Calculated properties

Formula & System & Theory & Remark & Result \\
\hline
hydroxylated wurtzite ZnO(0001) (5.6 bridging OH/nm²) & band of the O-H stretch of OH bonded to three Zn (one mode per cell) at the reacting site after the step O-H* + SiMe3(NMe2) → O-SiMe3* + HNMe2, 1.1 nm² per periodic cell & DFT-PBEsol & the slab has an unscreened polarization field; the product may have lower forms & average interatomic distance in the bonds that stretch 0.973 angstrom \\
amorphous InGaZnO4 (cooled at 3 K/ps) & O atom (bonded to 1 In, 1 Ga and 1 Zn; to 2 In and 1 Ga without the defect; 2.09 Å from the defect) at an O vacancy holding two H (charge +2; as one H on metal and a hydroxyl; the missing O was bonded to 2 In and 1 Zn; nearest metals In at 2.1 Å, Zn at 2.1 Å, In at 2.2 Å, Ga at 2.9 Å and Zn at 3.4 Å) & HSE06 on r²SCAN geometries & such values missed their lab check; a learned potential made the glass & ¹⁷O QCC (C_Q) 3.49 MHz \\
α-cristobalite SiO2(101) surface with 4.9 single silanol groups per nm² & O atom (in C2HO3Ru; bonded to H and Ru; accepting an H bond from O) of the adsorbed product of the step O-Ru(C5H5)(CO)2* + H2O → O-Ru(OH)(CO)2* + CpH (earlier: RuCpEt(CO)2 binds at O-H and loses Et as C2H6), surface coverage 0.61 nm⁻² & PBEsol ΔSCF on r²SCAN+rVV10 geometries & not checked against measurements; the product may have lower forms & O 1s core-level shift with respect to O bound to 2 H atoms in gaseous H2O -2.07 eV \\
the reaction CO* → C* + O* on Si-terminated CoSi2(111) & - & harmonic transition-state theory on optB88-vdW//rev-vdW-DF2 & the same calculation in rev-vdW-DF2 missed its lab check on barriers; the surface itself rearranges; a much lower path may exist & lg(k_fwd/s⁻¹) at 200 °C -9.8; lg(k_fwd/s⁻¹) at 300 °C -6.0; lg(k_fwd/s⁻¹) at 400 °C -3.3; log10(k_rev/s⁻¹) at 300 °C, per site at unit coverages 6.9; log10 of the reactive sticking coefficient at 300 °C -9.8 \\